Crystal  Symmetry  Functional  Result
LaNiCuGaSn  P4/nmm  DFT-r2SCAN  average La Bader charge 1.52 e; average Ni Bader charge -0.67 e; average Cu Bader charge -0.34 e; average Ga Bader charge -0.09 e; average Sn Bader charge -0.42 e
intermetallic Hf2Nb2Rh  I4/mmm  DFT-r2SCAN  CIELAB lightness L* 80; redness (a*) 1; CIELAB b* (+ yellow, − blue) 0.00; colour coordinate C* (CIELAB) 1
cobalt gallium aluminum oxide CoGaAlO4  P4122  r2SCAN+U  elastic shear modulus 90.2 GPa; elastic modulus 236 GPa; lateral contraction ratio ν 0.31; crystallographic density Dx 5.23 g/cc; bulk modulus B 204 GPa; elastic anisotropy index Aᵁ 0.82
YAgTeSe  P21  r2SCAN+rVV10 shifted to the HSE06 gap  principal index of refraction at λ = 589 nm with vibration direction 14° from c 3.47; n (λ = 589 nm, E at 13° to a) 3.49; refractive index at 589 nm for light polarized along b 3.49
C8H10K2O10  P21/c  DFT-HSE06  calculated smallest valence-to-conduction band separation at the same k-point 6.27 eV; calculated band gap with SOC 6.27 eV
chromium aluminum carbide Cr3AlC2  P63/mmc  DFT-r2SCAN  volume-normalised absorption cross-section of a small spherical particle in water over 400–700 nm 14 μm²/μm³; volume-normalised absorption cross-section of a small spherical particle in water over 700–1350 nm 5.8 μm²/μm³
indium tantalum selenide InTaSe2  P-6m2  DFT-r2SCAN  average In Bader charge 0.37 e; average Ta Bader charge 1.52 e; average Se Bader charge -0.94 e
C6H9NO6  Cc  r2SCAN+rVV10  ΔE_hull 154 meV per atom; cohesive energy Ec 4.72 eV per atom; crystallographic density Dx 1.75 g/cc
intermetallic PtZn6Ga12  R-3  DFT-r2SCAN  principal component of the electric field gradient at the zinc site 3.79 ×10²¹ V/m²; asymmetry parameter of the electric field gradient at Zn 0.58; Zn NQCC (absolute value) 11.2 MHz; highest nuclear quadrupole resonance frequency of zinc 3.17 MHz
C19H19NO  Cc  r2SCAN+rVV10  V/N 8.5 Å3/atom
CeZnAsO  P4/nmm  DFT-r2SCAN  V/N 18.5 Å3/atom
lithium manganese iodide Li5MnI8  Cmmm  r2SCAN+U+rVV10  Mn 3d PDOS at EF (states/eV/Mn atom) 0.35; I 5p PDOS at EF (states/eV/I atom) 0.45
intermetallic BaMg2PdAl  P4/mmm  DFT-r2SCAN  Ba 5p orbital occupancy per atom 6.0; barium 5p band centre (filled states only, Fermi level at zero) -14.07 eV; Pd 4d orbital occupancy per atom 9.6; palladium 4d band centre (filled states only, Fermi level at zero) -3.88 eV; Al 3p orbital occupancy per atom 2.9; aluminum 3p band centre (filled states only, Fermi level at zero) -2.02 eV
hexagonal Na3Bi  P63/mmc  r2SCAN+rVV10 shifted to the HSE06 gap  no(589 nm) 3.88; RI at 589 nm (along c) 4.56
strontium iron tungsten oxide Sr5Fe4WO15  C2/m  r2SCAN+U shifted to the HSE06 gap  calculated absorption onset energy minus bandgap 0.11 eV; photon energy at which the direct absorption coefficient reaches 10 μm⁻¹ 0.91 eV; direct optical absorption coefficient α at λ = 589 nm 19 per μm; ideal solar cell efficiency for a 0.5 μm thick absorber with direct absorption only 18.9 %
NaInSi2O6 clinopyroxene  -  r2SCAN with spin–orbit coupling  SOC-induced valence-band spin splitting 0.00 meV; valence-band spin-splitting constant 0.00 eV Å; conduction-electron spin splitting 0.00 meV; spin-splitting parameter α of the conduction band 0.00 eV Å